Computed values

| formula | symmetry | system | functional | remark | result |
|---|---|---|---|---|---|
| AgAlO2 | R-3m | - | a learned potential, Reuss's bound at 300 K, on a structure that the potential relaxed and DFT didn't | - | Reuss-averaged bulk modulus BR at 300 K (ML potential) 168.4 GPa |
| NiK₂O₃(221) slab | Cmcm, orthorhombic | spin-restricted | r2SCAN+U | - | ionization potential 2.73 eV |
| Au5Zn4Al | P4/mmm | - | r2SCAN | - | majority-minus-minority spin polarisation of the current 0.00 %; minimum plasma frequency over all directions 8.00 eV; largest principal plasma frequency 8.33 eV; resistivity–MFP product 10.3 10⁻¹⁶ Ω m²; minimum ρλ over the transport axes 10.0 10⁻¹⁶ Ω m²; ρλ figure of merit along the least favorable axis 10.9 10⁻¹⁶ Ω m² |
| NbCaN₂ | R-3m, rhombohedral | - | r2SCAN | - | D_calc 5.53 g/cc; E_compound − E_competing phases 19 meV per atom; E_coh per atom 5.90 eV atom⁻¹; electronic density of states at the Fermi level N(EF) 0.41 per eV per atom |
| PdIBr | P212121 | - | an optimally tuned hybrid with spin-orbit coupling | - | calculated electronic band gap 2.10 eV |
| AlPd₄Zn₁₄LiO₂₀ | P-42m, tetragonal | - | r2SCAN | - | magnetic moment 0.00 μB per atom |
| Al₂CN | P-4m2, tetragonal | - | r2SCAN | - | magnetic moment 0.00 μB per atom |
| corundum-type dititanium trioxide | R-3c, rhombohedral | - | r2SCANh | - | magnetic moment 0.00 μB per atom |
| NaMg2AlSe4 | Pmn21 | - | r2SCAN | - | static dielectric constant κ 6.6 |
| HgCu₂Cs₄O₄ | C2/m, monoclinic | temperature: 300 | Boltzmann equation in PET-MAD, on a structure that the potential relaxed and DFT didn't | - | mean LTC at 300 K (phonon Boltzmann equation, machine-learned force field) 0.44 W m-1 K-1; κL along the highest-κL direction (BTE, MLIP, 300 K) 0.52 W m-1 K-1; lowest directional lattice thermal conductivity at 300 K from the Boltzmann transport equation with a machine-learning interatomic potential 0.33 W m-1 K-1; ratio of κL along the most conductive direction to that along the least conductive at 300 K (Boltzmann transport, ML interatomic potential) 1.58; mean phonon thermal conductivity κph at 300 K for isotopically pure material (Boltzmann transport, machine-learned force field) 0.44 W m-1 K-1; phonon ⟨Γ/ω⟩ at 300 K (MLIP, BTE) 7.30 % |
| MgB₂C(001) slab | Cmcm, orthorhombic | - | r2SCAN | - | γ_surf 1.52 J/m^2 |
| RhSCl | P63mc | start: r²SCAN, carriers: holes | G0W0 from r2SCAN, with spin-orbit coupling where it matters, averaged at 300 K, over all directions | - | ⟨mh*⟩ (G₀W₀) 1.97 m0 |
| NaGaSnO4 | Pnma | - | r2SCAN | - | magnetic moment 0.00 μB per atom |
| CrFeO₃ | Pna2₁, orthorhombic | - | Boltzmann equation in the hybrid HSE06 | without scattering by spins | ratio of largest to smallest principal lattice thermal conductivity at 300 K from the phonon Boltzmann equation at the HSE06 level 1.82; lattice thermal conductivity along the least conductive direction at 300 K (BTE, HSE06) 7.21 W m-1 K-1; average lattice thermal conductivity at 300 K (HSE06) 10.5 W m-1 K-1 |
| MnGe₃O₈ | Immm, orthorhombic | temperature: 300 | Boltzmann equation in r2SCAN | - | average phonon broadening relative to mode frequency at 300 K from the BTE with the r2SCAN functional 0.82 %; r2SCAN BTE coherent share of κ_lat at 300 K 1.49 % |
| Y₅Si₃B | P6₃/mcm, hexagonal | - | r2SCAN | - | formation enthalpy -0.62 eV atom⁻¹ |